With r2SCAN+rVV10, we obtain for an antifluorite Na2Te (110)/cubic BN (110) stack a work of interfacial separation of 0.553 J m-2, a shortest interatomic distance across the interface of 2.45 Å and a dipole potential step across the interface of -1.14 eV. Calculations on a cubic BaF2 (111)/trigonal MgAl2C2 (0001) stack with r2SCAN+rVV10 yield a work of interfacial separation of 0.635 J m-2, a shortest interatomic distance across the interface of 1.88 Å and a dipole potential step across the interface of -1.83 eV. With r2SCAN+rVV10, we obtain for Pbca HfO2(011) on R-3m RbHoSe2(10-14) a work of interfacial separation of 1.27 J m-2, a shortest interatomic distance across the interface of 2.18 Å and a dipole potential step across the interface of 0.155 eV. Calculations on a monoclinic YNbO4 (010)/monoclinic LuNbO4 (010) stack with r2SCAN+rVV10 yield a work of interfacial separation of 2.08 J m-2, a shortest interatomic distance across the interface of 2.31 Å and a dipole potential step across the interface of -0.154 eV. With r2SCAN+rVV10, we obtain for Fm-3m NaF(100) on Fm-3m HoN(100) a work of interfacial separation of 0.414 J m-2, a shortest interatomic distance across the interface of 2.50 Å and a dipole potential step across the interface of -1.40 eV. With r2SCAN+rVV10, we obtain for P-6m2 WC(10-11) on I4/mmm NbPd3(101), fit 4 a work of interfacial separation of 5.05 J m-2 and a shortest interatomic distance across the interface of 2.20 Å. With r2SCAN+rVV10, we obtain for the W (110)–Nb2C (0001) (anti-CdI2 structure) interface a work of separation (WoS) of 5.67 J m-2, a work of adhesion (lesser of the work of separation and twice the metal surface energy) of 5.67 J m-2, a contact angle of 63.3 deg and an equilibrium interface separation deq of 2.41 Å. Calculations on P63/mmc Ru(0001) on Fm-3m CoSi2(111) with r2SCAN+rVV10 yield a work of interfacial separation of 4.42 J m-2, a shortest interatomic distance across the interface of 2.27 Å and a contact potential difference Φ(Ru) − Φ(CoSi2) of -0.162 eV. Calculations on Fm-3m NaBr(100) on Fm-3m SnF3(100) with r2SCAN+rVV10 yield a work of interfacial separation of 0.348 J m-2, a shortest interatomic distance across the interface of 2.19 Å and a dipole potential step across the interface of -0.387 eV. With r2SCAN+rVV10, we obtain for a cubic Ir (111)/monoclinic HgCdO2 (100) stack (remark: this method failed a lab check: work of separation) a work of interfacial separation of 1.65 J m-2. With r2SCAN+rVV10, we obtain for Pnma ZrPtGe(001) on Fm-3m CaO(100), fit 2 (remark: this method failed a lab check: work of separation) a work of interfacial separation of 1.33 J m-2. With r2SCAN+rVV10, we obtain for a trigonal MgCl2 (0001)/cubic ZrO2 (111) stack, lattice match 2 a work of interfacial separation of 0.235 J m-2, a shortest interatomic distance across the interface of 3.11 Å and a dipole potential step across the interface of -0.102 eV. Calculations on P63mc AlN(10-10) on I41/a HfGeO4(001) with r2SCAN+rVV10 yield a work of interfacial separation of 1.47 J m-2, a shortest interatomic distance across the interface of 1.81 Å and a dipole potential step across the interface of 0.00934 eV. With r2SCAN+rVV10, we obtain for a marcasite-type CuSe2 (010)/orthorhombic MoO3 (100) stack (remark: this method failed a lab check: work of separation) a work of interfacial separation of 0.280 J m-2. With r2SCAN+rVV10, we obtain for Pm-3m TbZn(100) on P2/c InTaO4(010) (remark: this method failed a lab check: work of separation) a work of interfacial separation of 3.04 J m-2. Calculations on a monoclinic PrNbO4 (010)/orthorhombic InPO4 (011) stack with r2SCAN+rVV10 yield a work of interfacial separation of 1.28 J m-2 and a shortest interatomic distance across the interface of 2.05 Å.